Simulation summary

compound	symmetry	system	method	ionisation energy [eV]	experiment
GaAlAsSb	P3m1	(11-20) surface, 6.2 Å film	LAK	5.18	-
ordered In0.5Ga0.5P0.5Sb0.5 (11-20)	P3m1	8.4 Å film	LDA	4.93	-
rocksalt HRb (110)	Fm-3m	4.2 Å film	TPSS	3.38	-
GeS2 (10-10)	P3221	11.5 Å film	PBE	6.07	-
BiSbSeTe2	C2/m	sheet, 3 layers	PBE+D3(BJ)	4.84	-
CGeSi2 (010)	Cm	8.5 Å film	LDA	5.12	-
wurtzite AlAs (10-10)	-	13.9 Å film	LAK	5.63	AlAs (F-43m): ionisation energy 6 eV
As2Ga3P (100)	I-4m2	10.0 Å film	LDA	5.19	-